Simulation summary

We ran r2SCAN+U on tetragonal NiHgCuF6 (P42nm) and found that its V_zz at the Hg nucleus is -15.4 ×10²¹ V/m² and its Hg-site field-gradient asymmetry parameter is 0.87.

When PbBiFeTiO6 (Imm2) is calculated with r2SCAN+SOC, the Fe orbital moment for magnetization along the b axis is 0.019 μB and the orbital moment of Fe for a-axis magnetisation is 0.019 μB.